compound; system; method; remark; result
an As vacancy near the interface of pseudomorphic Al0.25Ga0.75As on GaAs(001); 5.0 Å into the Al0.25Ga0.75As from interface 1, at a site bonded to 1 Al + 3 Ga; DFT-HSE06; "one site in one model; one charge is only metastable; this method missed its lab check"; "trap energy ET − Ev in GaAs band-edge reference, vertical transition +2 → +1 0.35 eV; lattice relaxation energy following the vertical +2 → +1 transition 0.68 eV; mass-weighted displacement ΔQ between charge states +2 and +1 9.4 amu^½ Å"
H interstitial near the interface between HfO2 and Ga-terminated GaAs(001); 0.1 Å into the GaAs from interface 2, the lower cation-terminated (001) face of GaAs against HfO2, bonded to 1 O at charge +1, bonded to 1 Ga + 1 Hf at charge -1; DFT-HSE06; "one site in one model; a metastable level; the H stays a proton, with its electrons on the stack's own atoms; this method missed its lab check; includes rebonding"; "trap energy ET − Ev in GaAs band-edge reference, vertical transition 0 → +1 0.26 eV; lattice relaxation energy following the vertical 0 → +1 transition 0.92 eV; mass-weighted displacement ΔQ between charge states +1 and 0 13.6 amu^½ Å"
an As vacancy near the interface of Al2O3 on Ga-terminated GaAs(001); 4.7 Å into the GaAs from interface 1, the upper cation-terminated (001) face of GaAs against Al2O3, at a site bonded to 4 Ga; DFT-HSE06; "one site in one model; a metastable level; the defect moves or rebonds away from this site; this method missed its lab check; includes rebonding"; "trap energy ET − Ev in GaAs band-edge reference, vertical transition -2 → -3 1.06 eV; lattice relaxation energy following the vertical -2 → -3 transition 0.36 eV; trap energy ET − Ev in GaAs band-edge reference, vertical transition -3 → -2 0.59 eV; lattice relaxation energy following the vertical -3 → -2 transition 0.12 eV; mass-weighted displacement ΔQ between charge states -2 and -3 6.3 amu^½ Å"